Calculated properties

Li2HfTa (Pmm2) / GGA-PBE / V/N 19.1 Å³/atom
Pb3ZrTi2O9 (Cmm2, orthorhombic), +1.2% uniaxial strain parallel to [010] / GGA-PBE / largest O–ligand distance in the first coordination shell 2.108 Å / mean strain normal to the load axis -0.980 %
technetium mononitride (TcN) (F-43m, cubic) / TPSS / electronic density of states near the Fermi level (within about 0.2 eV) 0.558 states/eV per atom / average v_F 2.194 10⁵ m/s
gallium(II) telluride (GaTe), sheet / HSE06@PBE / calculated energy gap 2.10 eV